With HSE06+D3, we obtain for Mn3Sn [No. 194] (remark: D3 may have made this false; near a switch in D3) a Debye temperature of 327 K.
Calculations on alpha-Bi2O3 [P21/c] with r2SCAN0 yield a Debye temperature of 230 K. Experimentally, Bi2O3 (P21/c) has a Debye temperature of 316 K (α).